Calculated properties

HSE06 ΔSCF on r2SCAN+rVV10 geometries run on α-cristobalite SiO2 (101) with silanol number αOH = 4.9 nm⁻² (single silanols), N atom (in Cl4H2NSi2; bonded to 2 H and Si; accepting an H bond from O, donating an H bond to O) of the adsorbed product of the step O-Si(SiCl3)Cl2* + NH3 → O-Si(SiCl3)Cl(NH2)* + HCl (earlier: Si2Cl6 binds at O-H and loses Cl as HCl; SiCl3 = trichlorosilyl), coverage 0.61 per nm² (remark: not checked against measurements; the product may have lower forms) finished: N 1s chemical shift referenced to the nitrogen atom bonded to 3 H in the free NH3 molecule = -0.57 eV